DFT results

interstitial H2O (molecular or as 2 OH) in a-In-Ga-Zn-O with In:Ga:Zn = 4:2:3, at a site beside a void where it rests at charge 0 as two hydroxyls, with O bonded to Zn at 1.93 Å, Ga at 1.96 Å, and O bonded to Ga at 1.92 Å, Zn at 1.97 Å, In at 2.44 Å by HISS (remark: a learned potential made the glass; not checked against measurements, and a related check on crystals missed; one site in one model) → energy of the hydroxyl pair with respect to the undissociated molecule -0.95 eV
one added water molecule (whole or as two hydroxyls) in amorphous In-Zn oxide (In:Zn = 1:3), at a site beside a void where it rests at charge 0 as two hydroxyls, with O bonded to Zn at 2.01 Å, Zn at 2.04 Å, Zn at 2.06 Å, and O bonded to Zn at 2.04 Å, Zn at 2.08 Å, Zn at 2.09 Å by DFT-r2SCAN (remark: a learned potential made the glass; not checked against measurements, and a related check on crystals missed; one site in one model) → energy of the hydroxyl pair with respect to the undissociated molecule -1.20 eV
single water molecule incorporated molecularly or as two hydroxyl groups in amorphous InGaZnO4 with a low density of 5.53 g cm⁻³, averaged over sites bordering voids by DD-PBE0 (remark: a learned potential made the glass; not checked against measurements, and a related check on crystals missed) → energy of the hydroxyl pair with respect to the undissociated molecule -0.39 eV
interstitial H2O (molecular or as 2 OH) in a-In-Ga-Zn-O with In:Ga:Zn = 10:1:1, at a site beside a void where it rests at charge 0 as two hydroxyls, with O bonded to In at 2.12 Å, In at 2.14 Å, and O bonded to In at 2.12 Å, In at 2.18 Å by HISS (remark: a learned potential made the glass; not checked against measurements, and a related check on crystals missed; one site in one model) → energy of the hydroxyl pair with respect to the undissociated molecule -0.74 eV
one added water molecule (whole or as two hydroxyls) in amorphous In-Ga-Zn oxide (In:Ga:Zn = 1:1:2), at a site beside a void where it rests at charge 0 as two hydroxyls, with O bonded to Ga at 1.86 Å, In at 2.21 Å, and O bonded to Zn at 1.96 Å, Zn at 2.11 Å, In at 2.22 Å by DD-PBE0 (remark: a learned potential made the glass; not checked against measurements, and a related check on crystals missed; one site in one model) → energy of the hydroxyl pair with respect to the undissociated molecule -0.98 eV
interstitial H2O (molecular or as 2 OH) in a-In-Ga-Zn-O with In:Ga:Zn = 3:1:1, at a site beside a void where it rests at charge 0 as two hydroxyls, with O bonded to In at 2.20 Å, In at 2.21 Å, In at 2.42 Å, and O bonded to Ga at 1.88 Å, In at 2.16 Å by HISS (remark: a learned potential made the glass; not checked against measurements, and a related check on crystals missed; one site in one model) → energy of the hydroxyl pair with respect to the undissociated molecule -1.17 eV
one added water molecule (whole or as two hydroxyls) in amorphous Ga-Zn oxide (Ga:Zn = 1:5), at a site beside a void where it rests at charge 0 as two hydroxyls, with O bonded to Zn at 2.01 Å, Zn at 2.05 Å, Zn at 2.09 Å, and O bonded to Ga at 1.94 Å, Zn at 2.07 Å, Zn at 2.12 Å by DFT-r2SCAN (remark: a learned potential made the glass; not checked against measurements, and a related check on crystals missed; one site in one model; includes a lasting rearrangement of the glass) → energy of the hydroxyl pair with respect to the undissociated molecule -0.38 eV
one added water molecule (whole or as two hydroxyls) in amorphous In-Ga oxide (In:Ga = 1:5), at a site beside a void where it rests at charge 0 as two hydroxyls, with O bonded to Ga at 1.92 Å, Ga at 2.02 Å, and O bonded to In at 2.18 Å, In at 2.21 Å by HSE06 (relaxed in HSE06) (remark: a learned potential made the glass; not checked against measurements, and a related check on crystals missed; one site in one model) → energy of the hydroxyl pair with respect to the undissociated molecule -0.87 eV
interstitial H2O (molecular or as 2 OH) in a-In-Ga-Zn-O with In:Ga:Zn = 4:1:1, at a site beside a void where it rests at charge 0 as two hydroxyls, with O bonded to Ga at 2.04 Å, In at 2.34 Å, In at 2.38 Å, and O bonded to In at 2.21 Å, In at 2.24 Å, In at 2.28 Å by HISS (remark: a learned potential made the glass; not checked against measurements, and a related check on crystals missed; one site in one model) → energy of the hydroxyl pair with respect to the undissociated molecule -0.44 eV
amorphous Ga2O3 with one added water molecule (intact or forming two hydroxyl groups), at a site beside a void where it rests at charge 0 as two hydroxyls, with O bonded to Ga at 1.92 Å, Ga at 1.94 Å, and O bonded to Ga at 1.88 Å, Ga at 1.95 Å by DFT-r2SCAN (remark: a learned potential made the glass; not checked against measurements, and a related check on crystals missed; one site in one model) → energy of the hydroxyl pair with respect to the undissociated molecule -0.59 eV
interstitial H2O (molecular or as 2 OH) in a-In-Ga-Zn-O with In:Ga:Zn = 2:1:2, at a site beside a void where it rests at charge 0 as two hydroxyls, with O bonded to In at 2.10 Å, In at 2.12 Å, and O bonded to Zn at 2.06 Å, Zn at 2.16 Å, In at 2.32 Å by DFT-HSE06 (remark: a learned potential made the glass; not checked against measurements, and a related check on crystals missed; one site in one model; includes a lasting rearrangement of the glass) → energy of the hydroxyl pair with respect to the undissociated molecule -0.72 eV
interstitial H2O (molecular or as 2 OH) in a-In-Ga-Zn-O with In:Ga:Zn = 1:3:2, at a site beside a void where it rests at charge 0 as two hydroxyls, with O bonded to Ga at 1.86 Å, Zn at 1.94 Å, and O bonded to Ga at 1.87 Å by DFT-HSE06 (remark: a learned potential made the glass; not checked against measurements, and a related check on crystals missed; one site in one model) → energy of the hydroxyl pair with respect to the undissociated molecule -0.47 eV
interstitial H2O (molecular or as 2 OH) in a-In-Ga-Zn-O with In:Ga:Zn = 1:4:1, at a site beside a void where it rests at charge 0 as two hydroxyls, with O bonded to Ga at 2.01 Å, In at 2.11 Å, and O bonded to Ga at 1.93 Å, In at 2.33 Å by HISS (remark: a learned potential made the glass; not checked against measurements, and a related check on crystals missed; one site in one model) → energy of the hydroxyl pair with respect to the undissociated molecule -0.80 eV
one added water molecule (whole or as two hydroxyls) in amorphous In-Zn oxide (In:Zn = 2:1), at a site beside a void where it rests at charge 0 as two hydroxyls, with O bonded to Zn at 1.94 Å, In at 2.24 Å, and O bonded to Zn at 2.10 Å, In at 2.21 Å, In at 2.25 Å by DD-PBE0 (remark: a learned potential made the glass; not checked against measurements, and a related check on crystals missed; one site in one model; includes a lasting rearrangement of the glass) → energy of the hydroxyl pair with respect to the undissociated molecule -1.37 eV
one added water molecule (whole or as two hydroxyls) in amorphous Ga-Zn oxide (Ga:Zn = 1:1), at a site beside a void where it rests at charge 0 as two hydroxyls, with O bonded to Zn at 2.10 Å, Zn at 2.16 Å, Ga at 2.16 Å, and O bonded to Ga at 1.88 Å, Zn at 2.17 Å, Zn at 2.44 Å by DFT-HSE06 (remark: a learned potential made the glass; not checked against measurements, and a related check on crystals missed; one site in one model) → energy of the hydroxyl pair with respect to the undissociated molecule -0.38 eV
one added water molecule (whole or as two hydroxyls) in amorphous In-Ga-Zn oxide (In:Ga:Zn = 2:1:1), at a site beside a void where it rests at charge 0 as a whole molecule, with O bonded to Zn at 2.11 Å by DFT-HSE06 (remark: a learned potential made the glass; not checked against measurements, and a related check on crystals missed; one site in one model) → energy of the hydroxyl pair with respect to the undissociated molecule 0.01 eV